Simulation summary

monoclinic C18H17N3O (P21, No. 4) / r²SCAN+rVV10 shifted to the HSE06 gap / refractive index at 589 nm for light polarized almost perpendicular to the bc plane: 1.70 / refractive index at 589 nm for light polarized along b: 1.87 / refractive index at 589 nm at 6° to the c axis: 2.03
triclinic Sn2MnRbCl8 (P-1, No. 2) / r²SCAN+U+rVV10 / magnetization M: 0.33 μB/atom
La2MgInN (P4/mmm) / r2SCAN / Re(ε) at 633 nm: 1.9 / optical dielectric constant (imaginary part, 633 nm): 19
rhombohedral Co5Fe3 (R-3m, No. 166) / r2SCAN / Re(ε) at 633 nm: -2.4 / optical dielectric constant (imaginary part, 633 nm): 17
tetragonal Ga2IrTi3 (P4/mmm, No. 123) / r2SCAN / ωp: 4.04 eV / square root of the mean-square Fermi velocity: 3.77 ×10⁵ m/s / resistivity–mean free path product (ρλ): 12.0 ×10⁻¹⁶ Ω m² / ħω_p,min: 3.42 eV / highest plasma frequency ωp in any direction: 4.32 eV / ρ0λ along the best axis: 10.5 ×10⁻¹⁶ Ω m²
monoclinic TlNaRb2Cl6 (P21/c, No. 14) / HSE06 / calculated E_gap: 3.48 eV
orthorhombic MnScP (Pnma, No. 62) / r2SCAN / ωp: 1.58 eV / square root of the mean-square Fermi velocity: 2.43 ×10⁵ m/s / resistivity–mean free path product (ρλ): 53.9 ×10⁻¹⁶ Ω m² / ħω_p,min: 1.27 eV / highest plasma frequency ωp in any direction: 1.76 eV / ρ0λ along the best axis: 46.7 ×10⁻¹⁶ Ω m²
orthorhombic VSe2 (vanadium diselenide) (Fmm2, No. 42) / r²SCAN+rVV10 / Vzz at the V nucleus: -5.49 ×10²¹ V/m² / η of the EFG at V: 0.02 / magnitude of CQ(V): 6.90 MHz / highest pure quadrupole resonance frequency of vanadium: 1.48 MHz / Vzz at the Se nucleus: -9.88 ×10²¹ V/m² / η of the EFG at Se: 0.02
trigonal Sn23Rh6Y7 (P-3m1, No. 164) / r2SCAN / DOS(EF): 0.20 per eV per atom
La5Au2In (I4/mcm) / r2SCAN / magnetization: 0.051 T / DOS spin polarization at EF: 6 %
orthorhombic GaScBa2O5 (Imma, No. 74) / r2SCAN / average partial charge on barium by Bader partitioning: 1.55 e / average partial charge on scandium by Bader partitioning: 2.08 e / average partial charge on gallium by Bader partitioning: 1.87 e / average partial charge on oxygen by Bader partitioning: -1.41 e
Y4Ir3Ga16 (P4/mmm) / r2SCAN / Fermi-level density of states g(EF) in the presence of SOC: 0.14 per eV per atom
tetragonal ReCs2IBr5 (I4mm, No. 107) / HSE06 / calculated E_gap: 2.74 eV
orthorhombic HfMnCuS4 (Imma, No. 74) / r2SCAN / Fermi-level density of states g(EF) in the presence of SOC: 0.08 per eV per atom / binding energy per atom relative to free atoms (SOC included): 4.73 eV atom⁻¹
orthorhombic Ag5Ba6 (Immm, No. 71) / r2SCAN / intensity reflection coefficient at 450 nm: 45 % / intensity reflection coefficient at 550 nm: 28 % / intensity reflection coefficient at 633 nm: 23 % / intensity reflection coefficient at 650 nm: 30 %
tetragonal Ru2Rb4OCl10 (I4/mmm, No. 139) / HSE06 / calculated E_gap: 1.61 eV
tetragonal AuCu4Ca2Ge3 (P-4m2, No. 115) / r2SCAN / formation energy per atom: -0.36 eV atom⁻¹
tetragonal InPt2CaGe (P4/nmm, No. 129) / r2SCAN / Pt–Ge nearest-neighbor distance: 2.42 Å / Pt–In nearest-neighbor distance: 2.76 Å / Ca–Pt nearest-neighbor distance: 3.26 Å
monoclinic ZrPO4 (Cm, No. 8) / r2SCAN / energy spacing of the two uppermost valence bands: 0.92 eV
Au(SeO3)Cl (P-1) / r²SCAN+rVV10 shifted to the HSE06 gap / threshold energy for direct absorption of 1 per micrometer: 2.97 eV / calculated absorption onset energy minus bandgap: 0.21 eV / threshold energy for direct absorption of 10 per micrometer: 3.51 eV / α_direct at λ = 589 nm: 0.00 per μm / theoretical maximum power conversion efficiency of a 0.5 μm thick solar cell from direct absorption: 4.6 %
Ag3MoCl7 (Cm) / r²SCAN+U+rVV10 / effective density of states for holes at T = 300 K: 2.1e+20 per cm³ / splitting between the top valence band and the next same-spin band: 0.09 eV / absolute energy difference between the majority- and minority-spin VBMs: 0.13 eV
Na2BiInO4 (P2/m) / r2SCAN / number of electrons in occupied 5p states per In atom: 0.7 / indium 5p band centre (filled states only, valence band top at zero): -3.89 eV / number of electrons in occupied 2p states per O atom: 5.1 / oxygen 2p band centre (filled states only, valence band top at zero): -2.85 eV
Sr2GaO3Cl (P4/nmm) / r2SCAN / bandgap pressure coefficient αP: 72.6 meV/GPa / calculated dE_g/d ln V: -4.48 eV / modulus of hydrostatic compression: 61.8 GPa
Zr3Zn2Al3 (Cmcm) / r2SCAN / ε2^inter(3 eV): 13 / ε2^inter(5 eV): 13